Simulation summary

[r²SCAN] AlB2-type YB₂, -1% (0001) biaxial strain: electronic DOS in a window of about ±0.2 eV centered on the Fermi energy = 0.292 states/eV per atom, average band velocity magnitude at EF = 6.506 10⁵ m/s, elastic strain energy = 3.195 meV atom⁻¹, average in-plane stress (σxx + σyy)/2 (tensile > 0) = -4.025 GPa
[WC] Mn₆RuPd in P-6m2, hexagonal, biaxially strained by +1.5% in the (0001) plane, cell otherwise fixed: electronic DOS in a window of about ±0.2 eV centered on the Fermi energy = 1.112 states/eV per atom